DFT results

HSE06-D3(BJ)//r2SCAN+rVV10 gives the reaction Ru(dmbd)(CO)3 → Ru(dmbd)(CO)2* + CO (Ru(dmbd)(CO)3 = tricarbonyl(2,3-dimethylbutadiene)ruthenium) on (0001) surface of wurtzite CoO bearing 5.7 bridging OH groups per square nanometre, representing cobalt native oxide (1.40 nm² of surface per supercell) (remark: r2SCAN+rVV10 missed its lab check on barriers; a lower path may exist) an activation barrier (from the adsorbed state) of 1.69 eV and a transition-state energy (relative to the separated reactants) of 0.91 eV.

transition-state theory on r2SCAN+rVV10 gives the reaction Si-F + H2 → Si-H + HF of one molecule with one Si-F bond in fluorosilicate glass (SiOF) with 7% F (modelled as Si36F8O68) (at one 1.59 Å bond picked for a low transition state, with the attacked Si bonded to F at 1.59, O at 1.60, O at 1.60 and O at 1.62 Å, and the leaving F to 1 Si) (remark: not checked against measurements; the glass is a bond-switching model; may be several orders of magnitude too high; no tunnelling or back reaction) a log10 of the rate constant in s⁻¹ (once the molecule is beside the bond, 25 °C) of -34.7 and a log10 of the rate per bond in s⁻¹ (in equilibrium with the gas at 1 bar, 25 °C) of -36.0.

r²SCAN gives Gd-doped wurtzite AlN with Gd on 33.3% of cation sites ((0001) thin film under 0% biaxial strain, one quasirandom Al32Gd16N48 supercell) (remark: the same calculation in r2SCAN+rVV10 missed its lab check) an optical permittivity perpendicular to c of 5.40 and an optical permittivity along c of 5.44.

ωB97M-V//ωB97X-D3(BJ) gives ion-pair production in the gas phase (e + BCl3(AsH3) → AsH3⁺ + BCl3⁻ + e) (remark: not checked against measurements) a thermochemical threshold energy at 0 K of 9.22 eV.

r2SCAN+rVV10//rev-vdW-DF2 gives splitting of SiClCH3* into co-products CH3* and SiCl* on the (0001) face of cobalt (remark: not checked against measurements) a reaction energy (each species adsorbed separately) of 0.26 eV.

HSE06 ΔSCF on r2SCAN+rVV10 geometries gives a C atom (bonded to H, O and 2 C) of intact adsorbed iPrOH on amorphous Al2O3 surface at a coverage of 7.2 OH per nm² (surface coverage 0.90 nm⁻²) (remark: one small patch, and a learned potential made the glass; the surface is metastable, as it has a lower form) a core-level C 1s binding energy (from the vacuum level of the adsorbate-free surface, calibrated to one measured line) of 292.65 eV.

r2SCAN ΔSCF on r2SCAN+rVV10 geometries predicts that a surface Co atom (bonded to 7 Si, and to Se of the adsorbate; 0.5 Å below the adsorbate-free surface's top heavy atom) beside reacted H2Se (split into HSe (on Co and Si) and H (on Co)) on bare CoSi2(111), ending in a Si-Co-Si trilayer (coverage 0.91 per nm²) (remark: its lab check passed, but had no case like this; its calibration, in a metal, may not carry over; other products may be lower) has a core-level Co 2p3/2 binding energy (from the Fermi level, calibrated to one measured line) of 778.34 eV.

HSE06 predicts that a vanadium substitutional in c-Si (charge 0, spin 1/2, about D2d symmetry, nucleus: Si with 3 Si at 2.35 Å and 1 V at 2.45 Å, 2.45 Å from the atom with the most spin, mean of 4 alike) (remark: the ground state is unsure; sensitive to the k-mesh; the isotropic part lacks core polarization) has an isotropic ²⁹Si hyperfine coupling a of 97.5 MHz and an axial ²⁹Si hyperfine coupling b (A∥ = a + 2b) of 12.7 MHz.

transition-state theory on r2SCAN+rVV10 gives the reaction O-[C3H9Si]* + Hf(OiPr)4 → O-Hf(OiPr)3* + [C3H9Si]OiPr (Hf(OiPr)4 = tetraisopropoxohafnium) at a full inhibitor layer of (dimethylamino)trimethylsilane (bound by SiMe3(NMe2) + H* → SiC3H9* + C2H7N; 2.8 per nm²) on a-SiO2 with a surface OH coverage of 4.1 per nm² (1.45 nm² slab cell, gas phase at 10 Pa) (remark: not checked against measurements; an unconfirmed saddle; one patch of a glass that a learned potential made; the separated products may be too high; the slab has a lower form; with estimated vibrations) a log10 of the net rate per site in s⁻¹, ignoring competing reactions (150 °C) of -22.1, a log10 of the net rate per site in s⁻¹, ignoring competing reactions (250 °C) of -19.1 and a log10 of the net rate per site in s⁻¹, ignoring competing reactions (350 °C) of -17.1.

PBEsol predicts that O solute atom at the Σ3 (112) symmetric tilt grain boundary about [1-10] in fcc Cu (solute coverage of one atom per 0.63 nm²) (remark: only its sign in r2SCAN was checked against measurements) has a Rice-Wang change in the work of separation per solute atom (negative if embrittling) (solute left where the cleavage finds it) of -1.32 eV.

PBE0-D3(BJ)/SMD//B3LYP-D4 predicts that the rupture of the Ge–H bond in GeH(GeH3)2-H (a cluster representing germanium) on reaction with OH⁻ in aqueous medium (direct reaction in 1 M etchant without forming an adduct, 4 extra explicit solvent waters) (remark: this method missed its lab check; no saddle was found, so a constrained structure stands in for it) has a Gibbs energy of the first transition state relative to the separated reactants (Ge-O forms and Ge-H breaks, 25 °C) of 122.8 kJ/mol.

ωB97M-V//ωB97X-D3(BJ) gives gaseous TiClI (name: chloroiodotitanium) a change in the cation's energy on relaxing from the neutral's geometry of -0.30 eV.

harmonic transition-state theory on RPBE//rev-vdW-DF2 gives the reaction NCCN* → CCN* + N* on Ir(111) a log10 of the forward rate constant in s⁻¹ (200 °C) of 3.9, a log10 of the forward rate constant in s⁻¹ (300 °C) of 5.5, a log10 of the forward rate constant in s⁻¹ (400 °C) of 6.6 and a log10 of the backward rate constant in s⁻¹ (300 °C, per site at unit coverages) of -3.8.

transition-state theory on optB88-vdW//r2SCAN+rVV10 gives tricarbonyl(trimethylenemethane)ruthenium adsorbed on a full inhibitor layer of butanal (bound by butanal → C4H7O* + H*; 3.8 per nm²), less one molecule per cell, on bare C54-TiSi2(001) (1.57 nm² cell) (remark: not checked against measurements; the inhibitors move aside, over an unknown barrier; the slab has a lower form; with estimated vibrations) a Arrhenius activation energy of molecular desorption (250 °C) of 0.87 eV, a log10 of the rate constant of molecular desorption in s⁻¹ (150 °C) of 7.1, a log10 of the rate constant of molecular desorption in s⁻¹ (250 °C) of 9.1 and a log10 of the rate constant of molecular desorption in s⁻¹ (350 °C) of 10.5.

LDA gives AlN with 16.7% cation-site La doping in the layered-hexagonal (h-BN-type) phase, layers held planar (epitaxially strained to the (0001) plane of the wurtzite phase at -2% biaxial strain, single Al40La8N48 SQS) (remark: not checked against measurements) an energy relative to the wurtzite film of 476.2 meV per formula unit.

optB86b-vdW on r2SCAN geometries gives titanium diffusion by exchange with a vacancy in CuAl2 (I4/mcm, #140) (substitutional on the Al site, paired with V_Al) (remark: not checked against measurements) a solute-vacancy binding energy (positive if they attract) of 0.72 eV.

rev-vdW-DF2 predicts that CH2NH/RhAl(110) with mixed Al/Rh termination (remark: this method missed its lab check) has an adsorption energy (negative if bound) of -1.37 eV and a formation energy (against CH4(g), NH3(g) and H2(g)) of 1.03 eV.

r2SCAN+rVV10 gives 3L-WSe2 in the AbA/BcB/CaC configuration (anions in capital letters, lowest plane first, gate-doped equally from both sides, carrier distribution at 300 K, atoms not allowed to move, steps give the vacuum over the slab relative to that under it, both extrapolated to the plane equidistant from the topmost and bottommost atoms) (remark: this method missed its lab check) an electrostatic potential step with 3×10¹³ electrons per cm² of -19.9 mV.

B2GP-PLYP-D3(BJ)//ωB97X-D3(BJ) gives the gas-phase dissociation Ti(NHMe)(OMe)3 → Ti(NHMe)(OMe)2 + OCH3 (remark: not checked against measurements) a bond dissociation energy at 0 K of 4.22 eV.

PBEsol + defect scattering theory predicts that Cl on Al's site in Al3Ti (I4/mmm) (the 4d Al site, D022 structure) (remark: not checked against measurements) has a residual resistivity in the dilute limit (averaged over directions) of 13.0 μΩ cm per at.%.

LAK on r2SCAN geometries predicts that an O atom (bonded to 1 In and 2 Zn; 3.71 Å from the defect) at an O vacancy holding one H (charge -1; as H on metal; the missing O was bonded to 2 In and 2 Zn; nearest metals Zn at 1.8 Å, Zn at 1.9 Å, In at 2.1 Å, In at 2.5 Å and Zn at 3.6 Å) in amorphous oxide with a metal composition of In:Ga:Zn = 4:2:3 (remark: such values missed their lab check; a learned potential made the glass; it may ionize in a larger cell; metals trap two of the electrons, and in HSE06 such forms are almost never as stable as charge +1) has a quadrupole coupling C_Q of ¹⁷O of 4.73 MHz.

r²SCAN predicts that an O atom (bonded to 1 In and 3 Zn; 2.87 Å from the defect) at an O vacancy (charge 0; the missing O was bonded to 1 In and 3 Zn; nearest metals Zn at 1.6 Å, Zn at 1.7 Å, In at 2.2 Å, Zn at 2.6 Å and Zn at 3.1 Å) in amorphous oxide of In and Zn in the atomic ratio 1:5 (remark: not checked against measurements; a learned potential made the glass; with the core hole its sign may differ) has an initial-state O 1s binding-energy shift (relative to its element's mean in the defect-free film) of -0.17 eV and an initial-state O 1s binding-energy shift (relative to the same atom without the defect) of -0.06 eV.

scalar-relativistic r2SCAN predicts that an isolated Co⁰–Pd⁰ atom pair (lowest state found, impact parameter b = 0, vs. Ecm) (remark: not checked against measurements) has a distance of closest approach (at 1000 eV) of 0.605 Å and a distance of closest approach (at 3000 eV) of 0.431 Å.

ωB97X-D3(BJ) gives gaseous Zn(nPr) (name: propylzinc) a Zn-C distance (center to ligand) of 2.050 Å.

r²SCAN gives the O-site N dopant in amorphous InGaZnO (In/Ga/Zn = 3/2/1) (avg. over sites) (remark: a learned potential made the glass; not checked against measurements, and a related check on crystals missed) a reaction energy of filling the O vacancy (negative if favourable) (from ½N2, charge 0 when empty and -1 when filled, Fermi level at the conduction band minimum) of 0.25 eV and a reaction energy of filling the O vacancy (negative if favourable) (from ½N2, charge +2 when empty and -1 when filled, Fermi level at the conduction band minimum) of 0.72 eV.

G0W0@r2SCAN gives free-standing monolayer SnO a calculated band gap of 5.50 eV.

LDA gives polar orthorhombic (Pca21) HfO2 with Ni on 6.25% of the cation sites and compensating vacancies on 3.12% of the O sites (stress-free, one quasi-random Hf30Ni2O62 cell) (remark: not checked against measurements; the gap is narrow, which makes responses unsure) a mean optical permittivity of 5.26.

transition-state theory on rev-vdW-DF2//r2SCAN+rVV10 gives SiH2I2 adsorbed on bare W(110) surface (1.13 nm² slab cell, gas phase at 10 Pa) (remark: this method missed its lab check on desorption; a lower, reacted state exists) a log10 of the equilibrium fractional coverage by the intact molecule, ignoring reactions (250 °C) of 0.0.

r²SCAN predicts that an In atom (with a share of the trapped electrons; neighbours O at 2.14, 2.17, 2.19, 2.21 and 2.24 Å; nearest metal Ga at 2.74 Å; 4.63 Å from the defect) at interstitial H (charge -1; as a hydroxyl; nearest metals Ga at 2.5 Å, Ga at 2.7 Å, In at 2.8 Å, Ga at 3.2 Å and Zn at 3.2 Å) in InGaZnO4 with an amorphous structure (remark: such values missed their lab check, which had only other elements; a learned potential made the glass; it may ionize in a larger cell; metals trap two of the electrons, and in HSE06 such forms are almost never as stable as charge +1; includes a lasting rearrangement of the glass) has a quadrupole coupling C_Q of ¹¹⁵In of 165 MHz and a field-gradient asymmetry η of 0.71.

PBEsol gives the Si vacancy on Ni/Si-terminated fluorite NiSi2(331) (ideal cut, lowest-energy termination) (remark: not checked against measurements; which defect holds an off-stoichiometry is unsure; this ideal face wouldn't be stable in equilibrium) an effective formation energy (against the bulk, stoichiometric crystal at 300 °C) of 1.09 eV.

HSE06 gives a native silicon interstitial (Si_i) in zinc-blende SiGe (an ordered alloy, charge +1, spin 1/2, about C1 symmetry, nucleus: Si with 4 Si at 2.34 to 2.41 Å and 1 Ge at 2.74 Å, part of the defect, 2.41 Å from the atom with the most spin) (remark: this charge is never the stable one; sensitive to the k-mesh; the isotropic part lacks core polarization) a principal ²⁹Si hyperfine value (smallest in size) of 3.26 MHz, a principal ²⁹Si hyperfine value (middle in size) of 6.32 MHz and a principal ²⁹Si hyperfine value (largest in size) of 10.1 MHz.

r2SCAN on r2SCAN+rVV10 geometries predicts that intact adsorbed tricarbonyl(1,3-cyclohexadiene)ruthenium on pristine Mo(110) (surface coverage 0.89 nm⁻²) has a work function with the adsorbate of 4.00 eV.